First-principles data

vdW-DF2 gives AuAg3In (space group R3m) a density of states within about 0.2 eV of the Fermi level of 0.287 states/eV per atom.

DFT-LDA predicts that the cubic RuPdGa₂ (110) surface (space group Fm-3m) (10.7-Å-thick slab) (remark: doubtful) has a density of states within about 0.2 eV of the Fermi level of 0.436 states/eV per atom.